Simulation summary

amorphous 1:3:6 indium-gallium-zinc oxide, O atom (bonded to 1 In, 2 Ga and 1 Zn; 3.15 Å from the defect) at an O vacancy (charge 0; the missing O was bonded to 1 Ga and 3 Zn; nearest metals Zn at 1.4 Å, Zn at 1.6 Å, Zn at 2.0 Å, Ga at 2.5 Å and Zn at 2.9 Å) by LAK on r2SCAN geometries (remark: such values missed their lab check; a learned potential made the glass) → quadrupole coupling C_Q of ¹⁷O 3.52 MHz
amorphous 3:1:1 indium-gallium-zinc oxide, O atom (bonded to 3 In and 1 Ga; 3.36 Å from the defect) at interstitial H (charge +1; as a hydroxyl; nearest metals In at 2.4 Å, In at 2.8 Å, Zn at 2.8 Å, In at 2.8 Å and In at 2.9 Å) by LAK on r2SCAN geometries (remark: such values missed their lab check; a learned potential made the glass) → quadrupole coupling C_Q of ¹⁷O 1.64 MHz